V$_2$W$_3$CN$_4$ (Amm2, #38), O atom occupying a N lattice site (site 3 of 4), 1 in 20 by r²SCAN (remark: doubtful: the average over energy may be far from the value at the Fermi level itself, and can even change the other way) => DOS within ~0.4 eV of E$_F$ 0.399 states/eV per atom
Ra$_2$YOsO$_6$ (Fm-3m, #225), Ba atom occupying a Ra lattice site, 1 in 8 by PBEsol (remark: not the ground state; doubtful: the moment doesn't fit the electron count, so bands are partly filled on this k-mesh) => DOS within ~0.4 eV of E$_F$ 0.291 states/eV per atom, spin polarization P close to the Fermi level 37.39 %, total spin magnetic moment of the cell 11.06 Bohr magnetons, maximum site-projected spin moment 1.367 Bohr magnetons
Nb$_3$Mo$_9$S$_6$As$_2$Se$_{16}$ (Cm, #8), far pair by HISS => DOS within ~0.4 eV of E$_F$ 0.348 states/eV per atom
Ta6VRu (I4/mmm), Fe substituting for Ru, 1 in 4 by PBEsol => DOS within ~0.4 eV of E$_F$ 0.975 states/eV per atom
L12 Pt3In (Pm-3m), As substituting for In, 12.5% As by r²SCAN => DOS within ~0.4 eV of E$_F$ 0.614 states/eV per atom
HfZrWTiTe$_8$ (C2, #5) by LDA => DOS within ~0.4 eV of E$_F$ 0.571 states/eV per atom
Zr$_2$Ti$_2$GeSi (P4mm, #99), neutral Ti antisite on the Zr site (next to 1 Ge and 4 Si), 24-atom cell by HSE06 => DOS within ~0.4 eV of E$_F$ 0.639 states/eV per atom
Zr$_6$MnSn$_2$ (P-62m, #189), neutral Zr antisite on the Sn site, 27-atom cell by LDA => DOS within ~0.4 eV of E$_F$ 1.102 states/eV per atom
In$_4$N$_2$AsSb (Pmm2, #25), neutral As vacancy, 32-atom cell by HSE06 => DOS within ~0.4 eV of E$_F$ 0.108 states/eV per atom
Np$_3$Se$_4$ (I-43d, #220) by HSE06 => DOS within ~0.4 eV of E$_F$ 0.338 states/eV per atom, spin polarization P close to the Fermi level 90.86 %, maximum site-projected spin moment 3.903 Bohr magnetons
LaPd$_6$Si$_4$ (P-6m2, #187), Bi atom occupying a Si lattice site (9-fold site), 1 in 12 by r²SCAN => DOS within ~0.4 eV of E$_F$ 0.433 states/eV per atom
Zr$_3$O (R-3c, #167), Nb atom occupying a Zr lattice site, 1 in 24 by r²SCAN => DOS within ~0.4 eV of E$_F$ 0.555 states/eV per atom
PtAu (P4/nmm), neutral Au-on-Pt antisite, 36-atom cell by MS-PBEl => DOS within ~0.4 eV of E$_F$ 0.822 states/eV per atom
PdAsO$_4$ (I4$_1$md, #109), Sn atom occupying an As lattice site, 1 in 6 by OFR2 => DOS within ~0.4 eV of E$_F$ 0.301 states/eV per atom
WPtCu (P4/nmm, #129), neutral Pt vacancy, 54-atom cell by PBEsol => DOS within ~0.4 eV of E$_F$ 0.421 states/eV per atom
Sc$_4$BiSb$_2$ (I-42d, #122), neutral Sc vacancy, 28-atom cell by r²SCAN => DOS within ~0.4 eV of E$_F$ 0.880 states/eV per atom